Calculated properties

* w-AlN:B with B at 16.7% of cation sites, stress-free, one quasi-random Al40B8N48 cell, single domain: r2SCAN+rVV10 (remark: not checked against measurements) stiffness coefficient C11 438 GPa, stiffness coefficient C12 148 GPa, stiffness coefficient C13 120 GPa, stiffness coefficient C33 404 GPa, stiffness coefficient C44 133 GPa
* cleavage of fluorine from surface-bound CCCHCCF2, with CCCHCCF and F both staying adsorbed, on θ-CuAl2(001) terminated by aluminum: RPBE//rev-vdW-DF2 (remark: not checked against measurements) ΔEr (each adsorbed species calculated separately) -2.20 eV
* gaseous GeHFCl2⁻, doublet, anion of: dichlorofluorogermane: ωB97X-D3(BJ) F–Ge–H angle 102 degrees
* RuO(chd)* dissociation to RuO* + chd* on the (0001) surface of ruthenium, chd: 1,3-cyclohexadiene: rev-vdW-DF2 (remark: this method puts whole depositions too far uphill) ΔEr (each adsorbed species calculated separately) 0.16 eV
* formation of Mo(CO)5* and CO* from Mo(CO)6* on the (110) facet of Mo already carrying 9.1 CO* per nm², 1.75 nm² cell: RPBE//rev-vdW-DF2 transition-state energy relative to the gas-phase reactant 1.46 eV, ETS(covered) − ETS(clean), both relative to the gas phase 3.60 eV
* borophosphosilicate glass with three B and two P to 14 Si (modelled as Si28B6P4O75), reaction P-O + HF → P-F + H-O of one molecule with one P-O bond, at one 1.56 Å bond picked for a low transition state, with the attacked P bonded to 4 O, and the leaving O to 1 P and 1 Si at an angle of 147° to the bond: rev-vdW-DF2 on r2SCAN+rVV10 geometries (remark: not checked against measurements; the glass is a bond-switching model) encounter complex energy relative to the infinitely separated molecule and glass -0.22 eV
* cubic Li2PdIn (space group F-43m): r2SCAN (remark: not checked against measurements) fraction of the Fermi surface area on open sheets 79 %, Sh,closed/SFS (area ratio, closed hole pockets to total Fermi surface) 21 %
* gaseous Mo(N(CH3)2)3(SiH3): ωB97X-D3(BJ) (remark: a ground state's spin is unsure) permanent dipole moment 3.57 D
* baddeleyite-type HfO2, Fe_i center, charge 0, spin 1, about C1 symmetry: PBEsol on HSE06 geometries total iron spin population 2.12 electrons, total hafnium spin population -0.23 electrons, total oxygen spin population 0.11 electrons
* N2/Rh(111) adsorption system: RPBE//rev-vdW-DF2 (remark: the same calculation in rev-vdW-DF2 missed its lab check) E_ads (negative if bound) -0.21 eV, E_f (vs. NH3(g), H2(g)) 1.40 eV
* w-ZnO:Be with Be at 25% of cation sites, stress-free, one quasi-random Zn36Be12O48 cell, single domain: LDA (remark: the same calculation in r2SCAN+rVV10 missed its lab check) piezoelectric coefficient d31 -4.0 pm/V, piezoelectric coefficient d15 -8.8 pm/V
* bare Cu(100), ordered monolayer of the thiol C12H23F3S (R-SH → RS* + ½ H2, R = 12,12,12-trifluorododecyl), 3.16 molecules per nm², 1 per cell: BEEF-vdW on rev-vdW-DF2 geometries (remark: not checked against measurements) bare-surface work function Φ0 4.73 eV
* bixbyite In2O3 (space group Ia-3), Se_O center, in its lowest form at each charge: DD-r2SCAN (remark: not checked against measurements) lowest diagonal component of the elastic dipole tensor in its principal axes, for charge state +2 and a Fermi level at the valence band edge (positive if it swells the crystal) 14.1 eV, intermediate principal double-force moment of the defect (elastic dipole, positive = expansive), charge +2, Fermi level at the top of the valence band 19.0 eV, largest principal value of the elastic dipole tensor in charge state +2 with the Fermi level at the VBM (positive for lattice expansion) 28.6 eV
* gas-phase oxidative insertion of Ru(tmm)(CO)2 into Si2H6 to form Ru(SiH3)2(tmm)(CO)2, tmm: trimethylenemethane: ωB97X-D3(BJ) activation entropy at 298 K and 1 bar relative to the separated reactants on the singlet surface -173.9 J/(mol K), zero-point energy of the singlet transition state relative to the separated reactants 6.3 kJ/mol
* otherwise hydrogen-terminated Si(110) surface, band of the bend of GeH bonded to Si (one mode per cell) at the reacting site after the step GeH3* → GeH* + H2(g) (at two bonded surface atoms (Si-GeH3 and Si-H)), 1.3 nm² cell: PBEsol (remark: the product may have lower forms) harmonic wavenumber 507 cm-1
* H2O adsorbed on low-cristobalite SiO2(101) with a surface Cl density of 4.9 nm⁻², coverage 0.61 per nm², intact: r2SCAN+rVV10 adsorption-induced deformation energy of the surface 0.05 eV, adsorbate contribution to the deformation energy 0.01 eV, interaction energy between the deformed adsorbate and the deformed surface -0.35 eV, Ec^nl contribution to E_ads -0.12 eV, change in zero-point energy upon adsorption 0.05 eV, maximum harmonic frequency of the adsorbate 3886 cm-1
* gas-phase ion-pair formation e⁻ + Mo(CO)4(SMe2) → Mo(CO)3(SMe2)⁻ + CO⁺ + e⁻: B2GP-PLYP-D3(BJ)//ωB97X-D3(BJ) (remark: not checked against measurements) thermochemical onset at 0 K 14.68 eV
* AlI adsorbate on the NiAl(110) slab with mixed Al–Ni termination and a pre-existing I adlayer of 3.2 atoms/nm², 0.94 nm² cell: rev-vdW-DF2 (remark: this method missed its lab check on clean surfaces) E_ads (negative if bound) -2.62 eV, adsorption energy difference from the bare surface (positive if weaker) -0.20 eV
* rutile-type TiO2 with 2 substitutional La on the Ti sublattice and 1 vacancy on the O sublattice per 8-formula-unit cell, lowest arrangement found, (101) film clamped to the lattice of SnO2, space group P1, the ideal rutile cell's axes: PBEsol on r2SCAN+rVV10 geometries (remark: not checked against measurements; the rutile cell is probably only metastable; the rutile cell is partly reconstructed; for one orientation of the dopants) mean Born dynamical charge of titanium in the a direction 4.81 e, average Z*bb(Ti) 4.66 e, mean titanium Born dynamical charge along c 5.41 e, mean Born dynamical charge of lanthanum in the a direction 4.42 e, average Z*bb(La) 4.27 e, mean lanthanum Born dynamical charge along c 4.74 e
* gaseous TaCl(OH), name: chloro(hydroxo)tantalum: B2GP-PLYP-D3(BJ)//ωB97X-D3(BJ) (remark: the doublet is spin-contaminated, so the true gap may differ much; a ground state's spin is unsure) relative electronic energy of the doublet state (quartet = 0) 0.04 eV
* gas-phase reaction RhCp(CO)(NMe3) → RhCp(CO) + NMe3: CCSD(T)//PBE0-D3(BJ) (remark: not checked against measurements; a ground state's spin is unsure) bond-breaking enthalpy at 298 K 157.7 kJ/mol
* zircon (ZrSiO4), H_i-V_Zr associate, in its lowest form at each charge: r2SCAN (remark: not checked against measurements) relaxation volume (charge state -1, electron reservoir at the VBM) 3.9 Å3, relaxation volume (charge state -1, electron reservoir at the CBM) -0.5 Å3, slope of defect formation energy vs. (001) biaxial tensile strain, charge state -1, Fermi level at VBM -3 meV/%, dE_f/dε for uniaxial stress ∥ [100] (ε > 0 in tension, q = -1, EF = E_VBM, min. over orientations) -59 meV/%, strain coefficient of the formation energy (tension positive) for uniaxial loading along [100] with free lateral relaxation, most positive over orientations, charge -1, Fermi level at EV 56 meV/%
* gaseous SnH3Cl⁻, doublet, anion of: chlorotrihydridotin: ωB97X-D3(BJ) maximum bond angle θ(H-Sn-H) 103 degrees
* amorphous indium zinc oxide with an atomic In:Zn ratio of 1:1, Zn atom (bonded to 4 O; 2.81 Å from the defect) at interstitial H (charge -1; as a hydroxyl; nearest metals Zn at 2.7 Å, In at 2.7 Å, In at 2.8 Å, Zn at 2.8 Å and In at 3.0 Å): r2SCAN (remark: such values missed their lab check; a learned potential made the glass; it may ionize in a larger cell; metals trap two of the electrons, and in HSE06 such forms are almost never as stable as charge +1; includes a lasting rearrangement of the glass) electric quadrupole interaction constant C_Q(⁶⁷Zn) 27.3 MHz, ηQ 0.42
* gaseous TiCpMe2⁺, singlet, cation of: (cyclopentadienyl)dimethyltitanium: ωB97X-D3(BJ) stockholder (Hirshfeld) charge on Ti 0.68 e, Hirshfeld charge on the Cp ligand 0.34 e, net Hirshfeld charge of each methyl (CH3) ligand -0.01 e
* zinc-blende AlAs, Zn_i center, charge +2, no free-carrier scattering, 1e20 defects/cm³, 300 K, relaxation-time approximation: PBEsol (partly with r2SCAN force constants) + T-matrix and Boltzmann transport (remark: the same calculation in r2SCAN missed its lab check on dopants that give free carriers; the defect's scattering is probably a little low) phonon frequency at 50% cumulative lattice thermal conductivity 1.4 THz, Λph at 50% cumulative κph 480 nm
* amorphous gallium zinc oxide with an atomic Ga:Zn ratio of 5:1, Ga atom (bonded to 5 O at 1.88 to 2.01 Å) (the higher in coupling of 2 such), defect-free, quenched sample 1: r2SCAN with semicore states (remark: such values missed their lab check; a learned potential made the glass) ⁷¹Ga quadrupolar coupling constant C_Q 22.9 MHz
* hexagonal Be (space group P63/mmc), (01-12)-oriented surface, 15.8 Å slab, cut between atomic planes 0.44 Å apart, reconstructed in a cell of 2.26 × 10.60 Å, for the outermost Be atom: r2SCAN d_min(Be-Be) 2.123 angstrom
* splitting of a free PH2Br molecule into neutral PHBr and H fragments: CCSD(T)//ωB97X-D3(BJ) (remark: not checked against measurements) bond dissociation energy (BDE) at 0 K 3.26 eV
* t-HfO2:Sc (P42/nmc) with 12.5% Sc on the cation sublattice and 3.12% charge-compensating V_O on the O sublattice, clamped to the polar phase's (111) plane at +2% biaxial strain, in its own lowest orientation, one quasi-random Hf28Sc4O62 cell: LDA (remark: not checked against measurements; the tetragonal cell is distorted, and is tetragonal only on average) computed E_gap (counting any defect levels) 4.18 eV
* a shorted capacitor of wurtzite Al0.67Sc0.33N (0001) on Pt(111) and under Ti-ended TiN(111), 8 cation planes thick, ordered alloy with zigzag chains of the rarer cation, fcc Pt and rock-salt TiN strained to fit the film, abrupt single-domain model, polarized away from the top interface: PBEsol on r2SCAN+rVV10 geometries (remark: not checked against measurements; the top electrode is strained by up to 5.6%) Ez in the film (+z along the out-of-plane polarization) 8.0 MV/cm
* gas-phase reaction [LiEt]2 → 2 LiEt: ωB97M(2)//PBE0-D3(BJ) 298 K dissociation enthalpy 187.7 kJ/mol